First-principles data

## CrCs₂LiO₄ (space group Cc)
r2SCAN+U results
average chromium spin moment with its induced spin polarisation included: 1 μ_B

## δ-CdI₂O₆
r2SCAN+rVV10 results
K_0: 45 GPa

## BaCu₂O₃ (space group Cmmm)
r²SCAN results
modulus of rigidity (G): 45.7 GPa
E: 119 GPa
lateral contraction ratio ν: 0.30
ρ: 5.79 g/cc
bulk modulus (K): 85.0 GPa
A^U: 2.4

## AcCsO₇Ta₂ (space group P4/mmm)
r²SCAN results
energy separation ΔE to the next valence band: 0.00 eV